| compound | space group | theory | V/N [A^3/atom] |
|---|---|---|---|
| Ni₃Si₄ | C2/m, monoclinic | PBEsol | 12.4 |
| MgAl₂GeO₆ | P3̄m1, trigonal | r2SCAN+D3(BJ) | 10.4 |